Ca3Nb2O8 in R-3m by optB88-vdW (remark: doubtful: it includes the strain energy of another functional's geometry) => heat of formation -3.23 eV atom⁻¹
C2HCl5 in P21/c by LDA (remark: doubtful: it includes the strain energy of another functional's geometry) => heat of formation -0.33 eV atom⁻¹